Simulation summary

DFT-PBEsol predicts that the (100) surface of MgPbO2 in P4/nmm (8.0 Å film) has an ionization potential of 4.93 eV.
DFT-PBEsol gives Al₄CoCu in P4/mmm, tetragonal a lattice parameter a of 4.127 Å and a c-axis length of 5.359 Å.
AM05 predicts that Si₂Ta₃TiZn₂ in Fmm2, orthorhombic (remark: doubtful: the cell and its end members may not have kept one structure) has a mixing energy relative to Ti₂ZnSi and Ta₂ZnSi in the Pmmm structure of -16.42 meV per atom.
DFT-PBEsol gives Ta in Im3̄m, cubic a density of electronic states g(E) within roughly 0.4 eV on either side of the Fermi level of 1.274 states/eV per atom.
DFT (LDA) gives the (112̄0) face of N₂SrZn₂ in P3̄m1, trigonal (3.6 Å film) an ionization potential of 3.46 eV.
PET-OMat-S (machine-learned potential) gives AgCu in P3m1, trigonal (remark: without LO-TO splitting) a highest optical phonon frequency at Γ of 221 1/cm.
DFT (r2SCAN) predicts that a neutral O vacancy (site 1 of 6) in MgZnO2 in P3m1 (48-atom cell) has a mean outward NN displacement Δr around the defect of 0.018 Å and a displacement d_max of the most displaced host atom of 0.018 Å.
PBE+D3 gives the point defect P_C (site 4 of 6) in C₆Si₅Sn in Cm, monoclinic (1 in 12) a computed max. energy gap near EF of 1.691 eV and a computed energy gap between occupied and unoccupied states of 0.000 eV.
DFT-PBEsol predicts that Mg substituting for Si (site 2 of 6) in SnSi3 in R3m (1 in 24) has a lattice parameter a of 4.042 Å, a c-axis length of 40.19 Å, an average distance from the dopant site to its 4 nearest neighbors of 2.615 Å and a relative change in volume per atom of 1.627 %.
r²SCAN+rVV10 gives a 2D sheet of InTe in P6₃/mmc, hexagonal (3 layers) an ionization potential of 5.17 eV.
DFT-PBEsol predicts that the (112̄0) face of Hg₂SeTe in R3m, rhombohedral (6.7 Å film) has an ionization potential of 5.07 eV.
PBE+D3(BJ) predicts that TiSn3Se8 in P2/m has a lattice parameter a of 5.835 Å, a unit cell dimension b of 7.595 Å, a c-axis length of 6.594 Å, a theoretical density of 5.886 g/cm^3, a mean NN distance of 2.645 Å and a β angle of the conventional unit cell of 90.47 °.
PET-MAD-S 1.6 (machine-learned potential) gives the neutral point defect Cᵢ in C₃GeSi₄ in Amm2, orthorhombic (48-atom cell, from the pure elements) an energy of formation of 3.26 eV.
DFT-PBE predicts that the (112̄0) face of SeTe₄Zn₅ in R3m, rhombohedral (8.5 Å film) has an ionization potential of 5.32 eV.
DFT-PBE predicts that the neutral point defect Cu_Be (12-fold site) in AlBe₄Cu in Cm, monoclinic (under -4.5% of biaxial strain in the (110) plane, 36-atom cell, from the pure elements) has an energy of formation of -0.10 eV.
DFT-PBEsol predicts that a 2D sheet of BiS₃Sb₃SeTe₂ (remark: doubtful) has an E_vac − E_CBM of 4.80 eV.
PET-OMAD-S (machine-learned potential) predicts that La₂S₃Y in Immm, orthorhombic has a bulk modulus B0 of 93 GPa.
DFT-PBEsol predicts that the (010) surface of InAl3As4 in Cm (10.2 Å film) has an E_vac − E_CBM of 3.97 eV.
PET-OMat-S (machine-learned potential) predicts that GaInN₂ in P4̄m2, tetragonal has a cell volume per atom of 13.8 Å³ per atom.
PBE+D3(BJ) gives the neutral point defect V_Se in BiSbSeTe₂ in P1̄, triclinic (30-atom cell, from the pure elements) an energy of formation of 2.04 eV.
DFT-PBE gives Ru₂TaTi in P4/mmm, tetragonal a lattice parameter a of 3.112 Å, a c-axis length of 6.302 Å, a theoretical density of 11.72 g/cm^3, a mean NN distance of 2.692 Å and a shortest interatomic contact of 2.677 Å.
DFT-PBEsol gives B₃NP₂ in Cmc2₁, orthorhombic a lattice parameter a of 8.963 Å, a unit cell dimension b of 5.145 Å and a c-axis length of 4.911 Å.
DFT-PBE gives a 2D sheet of CdNi₃O₄ a magnetic moment of 0.39 μB per atom.
PET-OMAD-S (machine-learned potential) gives As₃In₈PSb₄ in P3m1, trigonal a G_Hill of 20.18 GPa, a Hill Young's modulus EH of 52.90 GPa, an elastic stiffness c11 of 73.70 GPa, an elastic stiffness c12 of 36.12 GPa, an elastic stiffness c13 of 27.08 GPa and an elastic stiffness c33 of 90.70 GPa.
MACE-MPA-0 (machine-learned potential) predicts that the (11-20) surface of HfMoN2 in P-6m2 (5.9 Å film) has a specific surface energy of 1.48 J m⁻².
DFT-PBE gives the (110) face of Cl₆Tl₂W in Fm3̄m, cubic (10.7 Å film) an E_vac − EF of 4.64 eV.
r²SCAN+rVV10 gives the point defect Pb_In in AlInO₃ in R32, rhombohedral (1 in 8) a net spin magnetization integrated over the cell of 0.955 μB and a largest atomic spin magnetic moment of 0.222 μB.
rVV10 predicts that a 2D sheet of HfSSe in P3m1, trigonal (2 layers) has an ionization potential of 5.81 eV.
optB86b-vdW predicts that a (100)-cut slab of Ga₃Ta (about 10 Å thick, with Cd for the outermost Ga) has a density of electronic states g(E) within roughly 0.2 eV on either side of the Fermi level of 0.615 states/eV per atom.
hybrid DFT (HSE06) predicts that the (112̄0) face of R8 Si in R3̄, rhombohedral (16.4 Å film, hydrogen-capped) has an ionization potential of 4.66 eV.
DFT (LDA) predicts that the point defect Sn_Ge in GeSi₇ in P3m1, trigonal (1 in 4) (remark: doubtful: it includes the strain energy of another functional's geometry) has a substitution energy E_sub of 0.60 eV.
rev-vdW-DF2 predicts that the neutral point defect V_Ga (site 2 of 3) in Ga₃InS₄ in P3m1, trigonal (32-atom cell) (remark: doubtful: the moment doesn't fit the electron count, so bands are partly filled on this k-mesh) has a net spin magnetization integrated over the cell of 0.781 μB and a largest atomic spin magnetic moment of 0.068 μB.